Computed values

GGA-PBE predicts that hexagonal Na5Ni9As7 (space group P-6) has an E_f of -0.29 eV atom⁻¹.
LAK predicts that Hg3Cd4SeTe6 (space group Cm) (remark: doubtful: it includes the strain energy of another functional's geometry) has an E_f of -0.35 eV atom⁻¹.
TPSS gives MgCd2ZnO4 (space group Amm2) (remark: doubtful: it includes the strain energy of another functional's geometry) an E_f of -1.50 eV atom⁻¹.
MACE-MPA-0 (machine-learned potential) gives rhombohedral WHfCN (space group R3m) an E_f of -0.79 eV atom⁻¹.
MACE-MPA-0 (machine-learned potential) gives rock-salt yttrium mononitride (space group Fm-3m) an E_f of -1.75 eV atom⁻¹. Experiment gives it a formation enthalpy of -71.5 kcal/mol (fcc, 298 K).
BLYP predicts that YBiGa2O6 (space group R3) has an E_f of -2.05 eV atom⁻¹.
r²SCAN+D3(BJ) gives trigonal In2SeS (space group P-3m1) (remark: doubtful: it includes the strain energy of another functional's geometry) an E_f of -0.71 eV atom⁻¹.
GGA-PBEsol predicts that hexagonal TaVN2 (space group P-6) has an E_f of -1.23 eV atom⁻¹.
revPBE+D3(BJ) gives rhombohedral NaLi6BiO6 (space group R-3m) (remark: doubtful: it includes the strain energy of another functional's geometry) an E_f of -1.73 eV atom⁻¹.
SevenNet-l3i5 (machine-learned potential) gives tetragonal CaCuZrO4 (space group I4mm) an E_f of -2.37 eV atom⁻¹.
GGA-PBE predicts that tetragonal Cs2LiInCl6 (space group P4/mmm) (remark: doubtful: it includes the strain energy of another functional's geometry) has an E_f of -1.63 eV atom⁻¹.
SevenNet-l3i5 (machine-learned potential) predicts that tetragonal Sr2HfTiO6 (space group I4/m) has an E_f of -3.26 eV atom⁻¹.
PBE+U predicts that SrGd2ZnSe5 (space group I4/mcm) has an E_f of -1.81 eV atom⁻¹.
GGA-PBE predicts that trigonal TiTaW2N4 (space group P3m1) has an E_f of -0.55 eV atom⁻¹.
r²SCAN gives cubic Fe2Ni (space group Fd-3m) an E_f of 0.23 eV atom⁻¹.
GGA-PBE predicts that monoclinic NbW2VSi5 (space group Cm) (remark: doubtful: it includes the strain energy of another functional's geometry) has an E_f of -0.26 eV atom⁻¹.
GGA-PBEsol predicts that orthorhombic PdPtSTe (space group Pmm2) has an E_f of -0.26 eV atom⁻¹.
LDA gives tetragonal CuNi7C2 (space group P4/mmm) an E_f of 0.24 eV atom⁻¹.
PBE+U predicts that SrErMn4O7 (space group Cmc21) has an E_f of -2.48 eV atom⁻¹.
GGA-PBE predicts that TaTiS2Se2 (space group P-6m2) (remark: doubtful: it includes the strain energy of another functional's geometry) has an E_f of -0.98 eV atom⁻¹.
GGA-PBE gives trigonal InGaSb2 (space group P3m1) (remark: doubtful: it includes the strain energy of another functional's geometry) an E_f of -0.10 eV atom⁻¹.
optB88-vdW predicts that Ba4AlGa3Si4H4 (space group P3m1) (remark: doubtful: it includes the strain energy of another functional's geometry) has an E_f of -0.56 eV atom⁻¹.
optB88-vdW gives MgCu2S2Se (space group P3m1) (remark: doubtful: it includes the strain energy of another functional's geometry) an E_f of -0.56 eV atom⁻¹.
PET-OMat-S (machine-learned potential) gives IrNi3GeSi3 (space group Pm) an E_f of -0.47 eV atom⁻¹.
GGA-PBEsol gives tetragonal Ba2BiNbO6 (space group P4/mmm) an E_f of -2.46 eV atom⁻¹.
optB86b-vdW predicts that trigonal Fe3Co2Pt (space group P-3m1) (remark: doubtful: it includes the strain energy of another functional's geometry) has an E_f of -0.01 eV atom⁻¹.
LDA gives cubic Ca3AsCl3 (space group Pm-3m) (remark: doubtful: it includes the strain energy of another functional's geometry) an E_f of -2.19 eV atom⁻¹.
optB86b-vdW gives tetragonal MnFeCo6 (space group P4/mmm) an E_f of 0.05 eV atom⁻¹.
PET-MAD-S 1.6 (machine-learned potential) predicts that monoclinic HfTiTe4 (space group Pc) has an E_f of -0.71 eV atom⁻¹.
LAK predicts that cubic K2CuMnF6 (space group Fm-3m) (remark: doubtful: it includes the strain energy of another functional's geometry) has an E_f of -2.88 eV atom⁻¹.
GGA-PBE gives trigonal Cu2ScGaO4 (space group P-3m1) an E_f of -1.83 eV atom⁻¹.
AM05 predicts that ferruccite (sodium fluoroborate) (space group Cmcm) (remark: doubtful: it includes the strain energy of another functional's geometry) has an E_f of -2.96 eV atom⁻¹. As measured, it has a formation enthalpy of -1844.7 kJ/mol (298 K).